Computed values

According to r²SCAN, a neutral vacancy on the Au sublattice in AuGaNi2 [P4/mmm] (32-atom supercell, elemental reference states) has an E_f of 1.59 eV. According to GGA-PBEsol, a neutral vacancy on the Cs sublattice in CsI4In2Tl [P2/m] (32-atom supercell, elemental reference states) has an E_f of 2.88 eV. At the MS-PBEl level, neutral Al on the Mn site in Al2Ir2Mn2TaV [P-4m2] (32-atom supercell, elemental reference states) (remark: doubtful: it includes the strain energy of another functional's geometry) shows an E_f of 1.52 eV. At the GGA-PBEsol level, neutral Si on the Ge site (site 2 of 2) in CGe3Si4 [Pmm2] (32-atom supercell, elemental reference states) (remark: doubtful: it includes the strain energy of another functional's geometry) shows an E_f of -0.07 eV. According to MACE-MPA-0 (machine-learned potential), a neutral vacancy on the Pd sublattice in Au5Pd2Zn [Pbam] (32-atom supercell, elemental reference states) has an E_f of 0.95 eV. According to vdW-DF-C09, a neutral vacancy on the Ga sublattice (site 4 of 4) in ordered In0.2Ga0.8As0.2Sb0.8 [Cm] (30-atom supercell, elemental reference states) (remark: doubtful: it includes the strain energy of another functional's geometry) has an E_f of 1.82 eV. At the GGA-PBEsol level, a neutral vacancy on the Cu sublattice in Cu2Ge4NbV [P4mm] (32-atom supercell, elemental reference states) shows an E_f of 0.67 eV. At the MS-PBEl level, a neutral Cr-on-Co antisite in Cr2Co [I4/mmm] (27-atom cell, Co-rich) (remark: doubtful: it includes the strain energy of another functional's geometry) shows an E_f of 0.83 eV. According to LDA, neutral As on the P site (next to 4 Al) in ordered Ga0.25Al0.75P0.5As0.5 [P3m1] (32-atom supercell, elemental reference states) (remark: doubtful: it includes the strain energy of another functional's geometry) has an E_f of 0.22 eV. At the MACE-MPA-0 (machine-learned potential) level, a neutral vacancy on the Ga sublattice (site 3 of 3) in As6Ga3In4P [P1] (28-atom supercell, elemental reference states) shows an E_f of 2.24 eV. According to GAM, a neutral Sn-on-S antisite (site 1 of 8) in ZrTi2SnS8 [P3m1] (36-atom cell, from the pure elements) (remark: doubtful: it includes the strain energy of another functional's geometry) has an E_f of 0.56 eV. At the MS-B86bl level, a neutral vacancy on the Ti sublattice (site 3 of 3) in Cu3Ti5 [P4/mmm] (32-atom cell, Cu-rich growth conditions) (remark: doubtful: it includes the strain energy of another functional's geometry) shows an E_f of 2.97 eV. At the r²SCAN+D3(BJ) level, a neutral vacancy on the Ga sublattice (site 1 of 7) in AsGa7P3Sb3 [Cm] (42-atom supercell, elemental reference states) (remark: doubtful) shows an E_f of 1.81 eV. At the GGA-PBEsol level, a neutral Pt-on-Cu antisite (next to 2 Au, 6 Cu and 4 Pt) in Pt2AuCu5 [I4/mmm] (32-atom cell, from the pure elements) shows an E_f of 0.39 eV. At the optB88-vdW level, a neutral vacancy on the Ir sublattice (8-fold site) in Al4Ir2NiRu [P4mm] (32-atom supercell, elemental reference states) (remark: doubtful: it includes the strain energy of another functional's geometry) shows an E_f of 1.85 eV. At the r²SCAN level, the neutral O interstitial in AlInN6Sc4 [P2/m] (24-atom supercell, elemental reference states) shows an E_f of 0.22 eV. According to MACE-MPA-0+D3(BJ) (machine-learned potential), a neutral Ga vacancy (site 3 of 4) in In2Ga2SSe3 [P1] (32-atom cell, from the pure elements) has an E_f of 2.08 eV. At the PET-MAD-S 1.6 (machine-learned potential) level, a neutral vacancy on the Pt sublattice (site 1 of 3) in Al3GePt4Y2 [P-4m2] (30-atom supercell, elemental reference states) shows an E_f of 2.06 eV. At the HSE level, a neutral vacancy on the Ru sublattice in Mn2NRuZn [P4/mmm] (40-atom supercell, elemental reference states) (remark: doubtful: it includes the strain energy of another functional's geometry) shows an E_f of 0.12 eV. According to GGA-PBEsol, a neutral Si-on-Mn antisite (next to 9 Mn and 3 Si) in Mn5Si [P-62m] (36-atom cell, Mn-rich) has an E_f of 1.66 eV. According to GGA-PBEsol, neutral Ga on the Hf site (14-fold site) in CuGa2Hf6 [P-62m] (27-atom supercell, elemental reference states) has an E_f of -0.37 eV. According to r²SCAN+D3(BJ), a neutral vacancy on the O sublattice (4-fold site) in KLa2O6Ta [R3] (30-atom supercell, elemental reference states) has an E_f of 6.59 eV. At the r²SCAN+rVV10 level, a neutral Zn vacancy in CoZnSnO4 [Imma] (28-atom cell, from the pure elements) shows an E_f of 4.02 eV. According to rVV10, neutral Re on the Se site (site 1 of 4) in NbReSe8W2 [Imm2] (24-atom supercell, elemental reference states) (remark: doubtful) has an E_f of 5.53 eV.